{"compound": "Ta3CoBi", "space_group": "P21/m", "system": "on the lattice of Zr3CoBi", "method": "r²SCAN", "electronic density of states near the Fermi level (within about 0.2 eV) [states/eV per atom]": 0.696}
{"compound": "TiMoReTe6", "space_group": "P3m1", "method": "PBEsol+SOC", "remark": "doubtful", "electronic density of states near the Fermi level (within about 0.2 eV) [states/eV per atom]": 0.456}
{"compound": "Mo5Cr", "space_group": "C2/m", "system": "+1% uniaxial strain along [010], other dimensions held", "method": "r²SCAN", "electronic density of states near the Fermi level (within about 0.2 eV) [states/eV per atom]": 0.585, "elastic strain energy [meV/atom]": 2.086, "uniaxial stress σ (positive in tension) [GPa]": 4.738}
{"compound": "In", "space_group": "Im-3m", "method": "SCAN", "electronic density of states near the Fermi level (within about 0.2 eV) [states/eV per atom]": 0.434, "mean carrier speed at the Fermi energy [10⁵ m/s]": 15.74}
{"compound": "ReNi2Pd2Cu3", "space_group": "P4mm", "method": "PBEsol+SOC", "electronic density of states near the Fermi level (within about 0.2 eV) [states/eV per atom]": 1.003, "max. atomic spin moment ms [Bohr magnetons]": 0.407, "maximum absolute local orbital moment [Bohr magnetons]": 0.034}
{"compound": "TaMo3", "space_group": "Immm", "method": "optB88-vdW", "electronic density of states near the Fermi level (within about 0.2 eV) [states/eV per atom]": 0.491, "mean carrier speed at the Fermi energy [10⁵ m/s]": 7.458}
{"compound": "Zr4TiMg5", "space_group": "P4/mmm", "method": "HSE06", "electronic density of states near the Fermi level (within about 0.2 eV) [states/eV per atom]": 0.386}
{"compound": "ZrVCu2Ga4", "space_group": "P4mm", "system": "+3% uniaxial strain along [100], other dimensions held", "method": "PBEsol", "electronic density of states near the Fermi level (within about 0.2 eV) [states/eV per atom]": 0.550, "elastic strain energy [meV/atom]": 8.278, "uniaxial stress σ (positive in tension) [GPa]": 5.762}
{"compound": "Ag2Sn", "space_group": "Cmcm", "method": "LDA", "electronic density of states near the Fermi level (within about 0.2 eV) [states/eV per atom]": 0.320}
{"compound": "FeCo2Ni5", "space_group": "Cmmm", "method": "BEEF-vdW", "electronic density of states near the Fermi level (within about 0.2 eV) [states/eV per atom]": 1.196, "DOS spin polarization near EF [%]": -75.18, "max. atomic spin moment ms [Bohr magnetons]": 2.645}
{"compound": "body-centered cubic tin", "system": "at 3 GPa", "method": "SCAN", "electronic density of states near the Fermi level (within about 0.2 eV) [states/eV per atom]": 0.517, "mean carrier speed at the Fermi energy [10⁵ m/s]": 16.27}
{"compound": "CoB (cobalt monoboride)", "space_group": "Pnma", "system": "+1.5% biaxial strain in the (100) plane", "method": "PBEsol", "electronic density of states near the Fermi level (within about 0.2 eV) [states/eV per atom]": 0.186, "elastic strain energy [meV/atom]": 5.401, "average in-plane stress (tensile positive) [GPa]": 7.782}
{"compound": "Al4N2AsSb", "space_group": "Pmm2", "system": "-1% biaxial strain in the (100) plane", "method": "r²SCAN", "electronic density of states near the Fermi level (within about 0.2 eV) [states/eV per atom]": 0.213}
{"compound": "PdCu2Zn2", "space_group": "R-3m", "method": "r²SCAN", "electronic density of states near the Fermi level (within about 0.2 eV) [states/eV per atom]": 0.227}
{"compound": "BaIn6Pb2", "space_group": "P4/mmm", "method": "HSE03+SOC", "electronic density of states near the Fermi level (within about 0.2 eV) [states/eV per atom]": 0.454}
{"compound": "RuIrCu3Al5", "space_group": "Cm", "method": "PBEsol", "electronic density of states near the Fermi level (within about 0.2 eV) [states/eV per atom]": 0.317}
{"compound": "La3FeSn", "space_group": "P4mm", "method": "HSE06", "electronic density of states near the Fermi level (within about 0.2 eV) [states/eV per atom]": 0.348}
{"compound": "YMgAl4", "space_group": "F-43m", "method": "r²SCAN", "electronic density of states near the Fermi level (within about 0.2 eV) [states/eV per atom]": 0.632}
{"compound": "rutile chromium dioxide", "space_group": "P42/mnm", "method": "LDA", "remark": "not the ground state", "electronic density of states near the Fermi level (within about 0.2 eV) [states/eV per atom]": 0.705, "max. atomic spin moment ms [Bohr magnetons]": 1.696}
{"compound": "FeCo2Ga3", "space_group": "P4/mmm", "method": "MVS", "remark": "doubtful: the cells may be in different spin or electronic states, so their differences needn't come from the stated change", "electronic density of states near the Fermi level (within about 0.2 eV) [states/eV per atom]": 0.787, "DOS spin polarization near EF [%]": -36.41, "max. atomic spin moment ms [Bohr magnetons]": 2.305}
{"compound": "Cd4Sb2Se", "space_group": "I4/mmm", "system": "on the lattice of Cd4Sb2S", "method": "HSE06", "electronic density of states near the Fermi level (within about 0.2 eV) [states/eV per atom]": 0.305}
{"compound": "CdBiSeS", "space_group": "R3m", "method": "LDA", "electronic density of states near the Fermi level (within about 0.2 eV) [states/eV per atom]": 0.554}
{"compound": "MnFe2Pt2Co5", "space_group": "P4/mmm", "method": "BEEF-vdW", "electronic density of states near the Fermi level (within about 0.2 eV) [states/eV per atom]": 0.857, "DOS spin polarization near EF [%]": -55.65, "max. atomic spin moment ms [Bohr magnetons]": 3.287}
{"compound": "Nb3Au2", "space_group": "I4/mmm", "system": "+3% uniaxial strain along [001]", "method": "AM05", "electronic density of states near the Fermi level (within about 0.2 eV) [states/eV per atom]": 0.723}
{"compound": "CoReS4", "space_group": "Cmmm", "method": "MVS", "electronic density of states near the Fermi level (within about 0.2 eV) [states/eV per atom]": 0.789}
{"compound": "Mn2SbBi", "space_group": "R-3m", "system": "on the lattice of Sc2SbBi", "method": "r²SCAN", "electronic density of states near the Fermi level (within about 0.2 eV) [states/eV per atom]": 0.311, "mean carrier speed at the Fermi energy [10⁵ m/s]": 8.404, "DOS spin polarization near EF [%]": 64.41, "arithmetic mean of the Voigt and Reuss shear moduli [GPa]": 19.24, "E_VRH [GPa]": 48.74, "stiffness matrix element C11 [GPa]": 59.80}
{"compound": "NbV2Ge2Si4", "space_group": "Fmm2", "method": "r²SCAN", "electronic density of states near the Fermi level (within about 0.2 eV) [states/eV per atom]": 0.368, "arithmetic mean of the Voigt and Reuss shear moduli [GPa]": 128.3, "E_VRH [GPa]": 306.5, "Poisson's ratio (Voigt–Reuss–Hill average)": 0.195, "longitudinal sound speed in the polycrystalline material [km s⁻¹]": 7.516, "polycrystalline transverse sound velocity [km s⁻¹]": 4.627}
{"compound": "WNb2S2Te4", "space_group": "P3m1", "method": "r2SCAN+D3(BJ)", "electronic density of states near the Fermi level (within about 0.2 eV) [states/eV per atom]": 0.877}
{"compound": "Co3Ni", "space_group": "I4/mmm", "system": "+2% uniaxial strain along [110], other dimensions held", "method": "r²SCAN", "electronic density of states near the Fermi level (within about 0.2 eV) [states/eV per atom]": 0.800, "DOS spin polarization near EF [%]": -66.67, "max. atomic spin moment ms [Bohr magnetons]": 1.948, "uniaxial stress σ (positive in tension) [GPa]": 7.259}
{"compound": "ScZn2Ga", "space_group": "Cmcm", "system": "on the lattice of YZn2Ga", "method": "PBEsol", "electronic density of states near the Fermi level (within about 0.2 eV) [states/eV per atom]": 0.371}
{"compound": "Hf3Zr3GaBi2", "space_group": "P-62m", "method": "r²SCAN", "electronic density of states near the Fermi level (within about 0.2 eV) [states/eV per atom]": 0.347}
{"compound": "SrZrNi2Sb2", "space_group": "R3m", "method": "r²SCAN", "electronic density of states near the Fermi level (within about 0.2 eV) [states/eV per atom]": 0.183}